r²SCAN run on Zn6S3Se2Te [R3m] finished: softest optical mode frequency at q = 0 (negative if unstable) = 32.21 cm-1, average lattice thermal conductivity at 300 K = 10.40 W/mK, in-plane (⊥ c) lattice thermal conductivity at 300 K = 11.76 W/mK, c-axis lattice thermal conductivity at 300 K = 7.691 W/mK, directionally averaged lattice thermal conductivity at 300 K without isotope scattering = 10.80 W/mK
r²SCAN run on La6Te4SO [C2/m], P = 2 GPa finished: lattice parameter a = 23.32 Å, lattice constant b = 4.220 Å, unit-cell parameter c = 7.347 Å, density = 6.728 g/cc, average nearest-neighbour interatomic distance = 2.957 Å, minimum first-shell coordination distance d_min of O = 2.653 Å
GGA-PBEsol run on α-Ta2C [P-3m1] finished: D(E) averaged from about 0.2 eV below to about 0.2 eV above EF = 0.241 states/eV per atom
r2SCAN+D3(BJ)-ATM run on Ca4Cl3FAt4 [I-42m] finished: conduction-band effective mass = 0.27 m₀